Calculated properties

With DFT (PBEsol), we obtain for inverse Heusler Mn$_2$RuSi (space group No. 216) (remark: doubtful) a total magnetic moment per atom of 0.5 μB/atom.